{"compound": "Cs4InI5", "space_group": "R-3m", "system": "(11-20) surface", "method": "r2SCAN+rVV10", "CO adsorption energy with the functional used in this calculation [eV]": -0.195}